According to r2SCAN+U+rVV10, Rb2CrCl4F2 (Fmmm) has an electron effective mass along the b axis of 7.7 m0 and an electron effective mass along the a axis of 9.1 m0. According to r2SCAN+rVV10, orthorhombic Au₃Cs₂Sb₄ (Fmmm) has a DOS at the Fermi level of 0.25 per eV per atom. According to r²SCAN, monoclinic PdCo₂Rb₂S₄ (C2/m) has a Vzz at the Rb nucleus of -3.17 ×10²¹ V/m², an electric field gradient asymmetry η at the rubidium nucleus of 0.30, a Rb quadrupolar coupling constant CQ (absolute value) of 10.2 MHz, a highest Rb NQR frequency of 5.20 MHz, a Vzz at the S nucleus of 5.30 ×10²¹ V/m² and an electric field gradient asymmetry η at the sulfur nucleus of 0.48. At the r²SCAN level, CuMgF5 (C2/c) shows a ratio of bulk to shear moduli (K/G) of 2.64, a P-wave velocity VP of 6.02 km/s, a vt of 3.02 km/s, a mean acoustic wave velocity of 3.39 km/s, a θD of 446 K and a glass limit of κ_lat of 1.3 W/(m·K). At the r2SCAN+U level, CsTlPuCl6 (Cc) shows a depth of the other spin channel's band edge below the valence band maximum of 0.42 eV and an opposite-spin CBM relative to the overall CBM of 1.08 eV. At the r²SCAN level, hexagonal Sn₂GaY₆ (P6̄2m) shows a Vzz at the Ga nucleus of -6.57 ×10²¹ V/m², an electric field gradient asymmetry η at the gallium nucleus of 0.00, a Ga quadrupolar coupling constant CQ (absolute value) of 27.1 MHz, a highest Ga NQR frequency of 13.6 MHz, a Vzz at the Sn nucleus of 5.47 ×10²¹ V/m² and an electric field gradient asymmetry η at the tin nucleus of 0.00. According to r²SCAN, monoclinic Pt₂Fe₂V (C2/m) has a V/N of 14 Å3/atom. At the r2SCAN+rVV10 level, triclinic C₁₆H₄N₄Cl₄ (P1̄) shows a shear modulus G of 7.9 GPa, a Young modulus of 20.1 GPa, a Poisson coefficient of 0.28, a density of 1.90 g cm⁻³, an inverse volume compressibility of 12.5 GPa and a universal anisotropy of 11.